Computed values

O vacancy near the interface of amorphous HfO<sub>2</sub> on single-layer WS<sub>2</sub>, at a depth of 6.1 Å in amorphous HfO<sub>2</sub> from interface 2, 3-fold coordinated by Hf by HISS (remark: one site in one model; shallow levels aren't counted; a nearby site is lower; a lower state of another sort isn't counted; a lower structure may be missing) => stable charge across the gap of monolayer WS2 2 e